DFT results

gaseous CI⁺, singlet, cation of: iodomethylidyne radical | ωB97X-D3(BJ) | zero-point energy: 0.055 eV | harmonic wavenumber: 892 cm-1
gaseous SiBrI, name: bromoiodosilylene | ωB97X-D3(BJ) | zero-point energy: 0.056 eV
gaseous Sn(NMe2)3⁺, singlet, cation of: tris(dimethylamido)tin | ωB97X-D3(BJ) | zero-point energy: 6.762 eV
gaseous RuO(OH)2⁻, doublet, anion of: dihydroxooxoruthenium | ωB97X-D3(BJ) | zero-point energy: 0.806 eV | lowest harmonic wavenumber: 177 cm-1 | highest harmonic wavenumber: 3820 cm-1
gaseous MoF3Cl2, name: dichlorotrifluoromolybdenum | ωB97X-D3(BJ) | zero-point energy: 0.270 eV | lowest harmonic wavenumber: 98 cm-1 | highest harmonic wavenumber: 747 cm-1
gaseous IrCp(NCMe)⁻, doublet, anion of: (acetonitrile)(cyclopentadienyl)iridium | ωB97X-D3(BJ) | zero-point energy: 3.487 eV
gaseous SnCl3(OEt)⁺, doublet, cation of: trichloro(ethoxo)tin | ωB97X-D3(BJ) (remark: the ion is at best metastable) | zero-point energy: 1.969 eV
gaseous ZnEt(OSiH3), name: ethyl(siloxo)zinc | ωB97X-D3(BJ) | zero-point energy: 2.575 eV
gaseous Mo(N2)⁻, sextet, anion of: (dinitrogen)molybdenum | ωB97X-D3(BJ) | zero-point energy: 0.160 eV
gaseous Co(CO)⁻, triplet, anion of: carbonylcobalt | ωB97X-D3(BJ) | zero-point energy: 0.189 eV
gaseous TiCl4(PH3), name: tetrachloro(phosphine)titanium | ωB97X-D3(BJ) | zero-point energy: 0.915 eV
gaseous Sb(vinyl)2⁺, singlet, cation of: divinylantimony | ωB97X-D3(BJ) | zero-point energy: 2.308 eV
gaseous AlMe2(nPr)⁺, doublet, cation of: dimethyl(propyl)aluminium | ωB97X-D3(BJ) | zero-point energy: 4.450 eV
gaseous AlMe2(O2CH)⁺, doublet, cation of: (formato)dimethylaluminium | ωB97X-D3(BJ) | zero-point energy: 2.570 eV
gaseous FeCp2, name: bis(cyclopentadienyl)iron | ωB97X-D3(BJ) | zero-point energy: 4.680 eV
gaseous TiCp2Me2⁺, doublet, cation of: bis(cyclopentadienyl)dimethyltitanium | ωB97X-D3(BJ) | zero-point energy: 6.601 eV
gaseous RhH(CO)2⁻, doublet, anion of: dicarbonylhydridorhodium | ωB97X-D3(BJ) | zero-point energy: 0.566 eV | lowest harmonic wavenumber: 73 cm-1 | highest harmonic wavenumber: 2023 cm-1
gaseous Rh(SiH3)(CO)4, name: tetracarbonyl(silyl)rhodium | ωB97X-D3(BJ) | zero-point energy: 1.580 eV
gaseous AuH, name: gold monohydride | ωB97X-D3(BJ) | zero-point energy: 0.139 eV | harmonic wavenumber: 2236 cm-1
gaseous ZnEt(OSiMe3)⁺, doublet, cation of: ethyl(trimethylsiloxo)zinc | ωB97X-D3(BJ) | zero-point energy: 4.855 eV
gaseous SiCl2(OEt)⁺, singlet, cation of: dichloro(ethoxo)silicon | ωB97X-D3(BJ) | zero-point energy: 2.069 eV
gaseous Ru(O)H⁻, triplet, anion of: hydridooxoruthenium | ωB97X-D3(BJ) (remark: a ground state's spin is unsure) | zero-point energy: 0.205 eV
gaseous ReCl2⁻, quintet, anion of: rhenium dichloride | ωB97X-D3(BJ) | zero-point energy: 0.052 eV
gaseous HfCl2Br⁺, singlet, cation of: bromodichlorohafnium | ωB97X-D3(BJ) | zero-point energy: 0.091 eV
gaseous RuHF2⁺, triplet, cation of: difluorohydridoruthenium | ωB97X-D3(BJ) | zero-point energy: 0.314 eV
gaseous TeMe(CF3), name: methyl(trifluoromethyl)tellurium | ωB97X-D3(BJ) | zero-point energy: 1.388 eV
gaseous Ge(vinyl)3, name: trivinylgermanium | ωB97X-D3(BJ) | zero-point energy: 3.464 eV
gaseous NiOBr, name: bromooxonickel | ωB97X-D3(BJ) | zero-point energy: 0.058 eV
gaseous PHMe2, name: dimethylphosphine | ωB97X-D3(BJ) | zero-point energy: 2.303 eV
gaseous FCO⁺, singlet, cation of: fluoroformyl radical | ωB97X-D3(BJ) | zero-point energy: 0.308 eV
gaseous Ni(CO)2(PMe3)⁻, doublet, anion of: dicarbonyl(trimethylphosphine)nickel | ωB97X-D3(BJ) | zero-point energy: 3.532 eV
gaseous TeCl(NEtMe), name: chloro(ethylmethylamido)tellurium | ωB97X-D3(BJ) | zero-point energy: 3.065 eV